Calculated properties

| crystal | symmetry | functional | formation energy per atom [eV atom⁻¹] |
|---|---|---|---|
| OsRb2O2F4 | C2/m, monoclinic | SevenNet-0 (machine-learned potential) | -2.05 |
| B10N8AsP | C222, orthorhombic | DFT-r2SCAN | -0.73 |